Simulation summary

formula & case & method & remark & result \\
\hline
3C-GaP & Cu incorporated on the Ga sublattice (CuGa), charge -2, no free-carrier scattering, 1e20 defects/cm³, 300 K, relaxation-time approximation & PBEsol (partly with r2SCAN force constants) + T-matrix and Boltzmann transport & the same calculation in r2SCAN missed its lab check on dopants that give free carriers; the defect's scattering is probably a little low; the change in the bonds probably reaches beyond the atoms calculated & phonon frequency at 50% cumulative lattice thermal conductivity 1.9 THz; mean free path below which phonons carry 50% of the heat 680 nm \\
silicon nitride wet-etch step in which H2O cleaves the Si-N bond of the model cluster Si(NH2)3-NHSi(OH)3 in aqueous solution & 3 further explicit waters, in pure water, associative path & r2SCAN-D4/SMD//B3LYP-D4 & this method missed its lab check; probably overstates the barrier, as another protonated group would leave first; ωB97M-V's Si-N barriers are far below those from measured etch rates & Δ‡G at 25 °C (greatest increase from the reactants or any preceding local minimum, counting those off the path) 49.2 kJ mol⁻¹; log10 of the pseudo-first-order Eyring rate constant per bond in s⁻¹ at 25 °C in pure water 4.2 \\
amorphous HfO2 with 6.7 OH per nm² & reaction O-H* + Hf(NMe2)4 → O-Hf(NMe2)3* + HNMe2 (Hf(NMe2)4 = tetrakis(dimethylamido)hafnium) at a full inhibitor layer of trimethoxy(phenyl)silane (bound by SiPh(OMe)3 + H* → SiC8H11O2* + CH4O; 2.5 per nm²), 1.19 nm² cell, gas at 10 Pa & transition-state theory on ωB97M-V//r2SCAN+rVV10 & not checked against measurements; from a constrained structure, not a true saddle; one patch of a glass that a learned potential made; the final products' energy is unknown; with estimated vibrations & lg(r_net / s⁻¹) per site, competing pathways excluded, T = 150 °C -46.2; lg(r_net / s⁻¹) per site, competing pathways excluded, T = 250 °C -38.4; lg(r_net / s⁻¹) per site, competing pathways excluded, T = 350 °C -33.1 \\
isolated slab with 6 metal-atom layers built from bulk P42/nmc HfO2 in the (101) orientation & indexed on a 3.6 × 3.6 × 5.2 Å cell, 1×2 cell, bare, doped with 1 Si for Hf per 89 Å² cell, dopants in the outermost cation layer & LDA on r2SCAN+rVV10 geometries & not checked against measurements; the doped film is only metastable & Si solution energy E_sol (α-cristobalite as source, monoclinic HfO2 as by-product) 0.920 eV per Si; doping-induced change in the vacuum level difference (dopant-side surface minus opposite surface) 0.56 eV \\